Calculated properties

Crystal	Symmetry	System	Method	Result
TaHf2Se6	C2/m, #12	-	HSE06+D3(BJ)	N(E) within ~0.2 eV of E_F 0.253 states/eV per atom
WSnS4	C2/m	sheet, 1 layer	r2SCAN+rVV10	N(E) within ~0.2 eV of E_F 0.278 states/eV per atom
Al4Ir2Mn(0001) surface	R-3m, #166	slab thickness = 6.7 Å	MVS	N(E) within ~0.2 eV of E_F 0.464 states/eV per atom; degree of spin polarisation around E_F -55.38 %; largest local spin magnetic moment μ_spin 3.639 Bohr magnetons
AlCuIrHf	F-43m, #216	-	r²SCAN	N(E) within ~0.2 eV of E_F 0.567 states/eV per atom; average Fermi velocity 4.399 10⁵ m/s
Cu5Au6(001) surface	Immm, #71	slab thickness = 17.8 Å	BEEF-vdW	N(E) within ~0.2 eV of E_F 0.286 states/eV per atom
LaSc5Zn4	P4/mmm	(101) surface, 13.1 Å film	r²SCAN	N(E) within ~0.2 eV of E_F 1.037 states/eV per atom
CoPtSe4	C2/m	sheet, 2 layers	LDA	N(E) within ~0.2 eV of E_F 0.720 states/eV per atom
NiTbMg(001) surface	Cmcm, #63	slab thickness = 7.9 Å	GGA-PBEsol	N(E) within ~0.2 eV of E_F 2.979 states/eV per atom; degree of spin polarisation around E_F -72.67 %; largest local spin magnetic moment μ_spin 5.893 Bohr magnetons
FeB2	P63/mmc, #194	-	AM05	N(E) within ~0.2 eV of E_F 0.443 states/eV per atom
Au3Y2Ca2	R-3m, #166	-	r²SCAN	N(E) within ~0.2 eV of E_F 0.688 states/eV per atom
TaNiSi	R-3m	(11-20) surface, 3.9 Å film	GGA-PBEsol	N(E) within ~0.2 eV of E_F 0.980 states/eV per atom
Y3ScIn4	P4/mmm	(110) surface, 12.9 Å film	HSE12s	N(E) within ~0.2 eV of E_F 0.585 states/eV per atom